- gas-phase abstraction MoH2(EtCp)2 + H → MoH2(cyclo[C(CH2CH2)CHCHCHCH])(EtCp) + H2: PW6B95-D3(BJ)//ωB97X-D3(BJ) (remark: the same calculation in ωB97M-V missed its lab check on activation energies) activation enthalpy at 298 K relative to the separated reactants on the doublet surface 27.2 kJ/mol
- gas-phase reaction Rh(Me-amd)(CO)2 + Cl → Rh(CH3NC(CH2)NCH3)(CO)2 + HCl, Me-amd: N,N'-dimethylacetamidinate: r2SCAN-D4//ωB97X-D3(BJ) (remark: the same calculation in ωB97M-V missed its lab check on activation energies; the saddle lies below the separated products) activation enthalpy at 298 K relative to the separated reactants on the doublet surface -65.6 kJ/mol